Ba3Si6N4O9 (space group P3), -3% biaxial strain in the (0001) plane / DFT-PBEsol / calculated E_g 4.4 eV
ordered CuGaS1.5Se0.5 (space group C2) / vdW-DF-C09 (remark: without LO-TO splitting) / highest Γ-point phonon frequency 347 cm⁻¹
Hg2SSe (space group R-3m) / DFT-PBE / elastic Debye temperature θ_D 159.4 K
HfGeO4 (space group P-421m), +2.4% biaxial strain parallel to (001), zero out-of-plane strain / PW91 / hole effective mass (harmonic mean over directions) 2.011 m₀
In5AlP6 (space group Cm) / DFT-r2SCAN / hole effective mass (harmonic mean over directions) 0.212 m₀
Cd3S2Te (space group P3m1) / DFT-r2SCAN / ΔH_f -0.7 eV atom⁻¹
ordered Ta0.75Nb0.25C (space group Cmmm) / DFT-PBE / atomic volume 11 A^3/atom
3C-SiC, +3% equibiaxial strain in (111) / GLLB-SC / hole effective mass (harmonic mean over directions) 0.513 m₀; vs observed: unstrained SiC (3C, F-43m): hole mass 0.45 m_e